Calculated properties

Ta2TiNb12 in I4/m by HSE03 → calculated bandgap 0.0 eV
(100)-oriented V8Mo surface in I4/mmm, 17.9-Å-thick slab by LDA → calculated bandgap 0.0 eV
Sn2PtS6 in R-3 by evGW0@r²SCAN → calculated bandgap 2.8 eV
perovskite RbCaH3 by r²SCAN-L → calculated bandgap 3.7 eV
Hf2TiSe6 in P-31m by TASK → calculated bandgap 0.7 eV
GaAlAsSb in Pmc21, (010) surface, 7.2 Å film by TASK → calculated bandgap 1.1 eV
(100)-oriented Sc3Zn7Ga2 surface in C2/m, 8.5-Å-thick slab by HSE → calculated bandgap 0.0 eV
4H-AgI in P63mc, sheet, 3 layers by HISS → calculated bandgap 3.2 eV; vs observed: bulk AgI (wurtzite, P63mc): band gap = 2.8 eV (300 K)
PtAu in Cmmm by r²SCAN+SOC → calculated bandgap 0.0 eV; vs observed: Au0.5Pt0.5 (alloy): band gap = 0 eV (metallic, no gap)
(010)-oriented LaAuZn2Si surface in Imm2, 12.7-Å-thick slab by BEEF-vdW → calculated bandgap 0.0 eV
(10-11)-oriented NiSn surface in P6/mmm, 5.2-Å-thick slab by GGA-PBEsol → calculated bandgap 0.0 eV
(11-20)-oriented ScAgTe2 surface in P-3m1, 10.4-Å-thick slab by r²SCAN → calculated bandgap 1.0 eV